rev-vdW-DF2 gives the reaction CuCl* + Al* → AlCl* + Cu* on Cu(111) (remark: the saddle is only one stage's, and another may be higher; DFT didn't follow the whole path) a transition-state Cu–Cl bond length for the bond being broken of 2.10 Å, a chlorine-aluminum distance in the activated complex (bond being formed) of 4.05 Å, an imaginary frequency of the transition state (magnitude, rigid slab) of 25 1/cm and a q$_{ads}$(TS), net Bader charge of 0.51 e.

rev-vdW-DF2 gives the reaction AlH3* + CuCl* → AlH3Cl* + Cu* on Al-terminated θ-CuAl2(001) (remark: the saddle is only one stage's, and another may be higher; DFT didn't follow the whole path) a transition-state Cu–Cl bond length for the bond being broken of 2.33 Å, an aluminum-chlorine distance in the activated complex (bond being formed) of 2.88 Å, an imaginary frequency of the transition state (magnitude, rigid slab) of 203 1/cm, a q$_{ads}$(TS), net Bader charge of -1.62 e and a ZPE correction to the forward barrier of -0.02 eV.